orthorhombic InVO$_4$ (010)/TiO$_2$ (110) [P4$_2$/mnm] junction by r2SCAN+rVV10 with HSE06 band edges → valence offset (film less substrate) -2.47 eV, conduction offset (film less substrate) -1.20 eV
cubic NaF (100)/hexagonal BN (0001) junction, lattice match 2 by r2SCAN+rVV10 with HSE06 band edges → valence offset (film less substrate) -1.97 eV, conduction offset (film less substrate) 1.35 eV
cubic Cs$_2$TeBr$_6$ (100)/tetragonal InGaP$_2$ (001) [zincblende (100)] junction by r2SCAN+rVV10 with HSE06 band edges → valence offset (film less substrate) -1.72 eV, conduction offset (film less substrate) -1.07 eV
tetragonal Sr$_4$As$_2$O (101)/TiO$_2$ (100) [P4$_2$/mnm] junction, lattice match 2 by r2SCAN+rVV10 with HSE06 band edges → valence offset (film less substrate) 2.71 eV, conduction offset (film less substrate) 1.08 eV